Computed values

[AM05] monoclinic CsRbK2Au2Bi2 (Pm) (remark: doubtful: it includes the strain energy of another functional's geometry): excess enthalpy over a mechanical mixture of Pm CsK3Au2Bi2 and Pm CsRb3Au2Bi2 = 4.764 meV atom⁻¹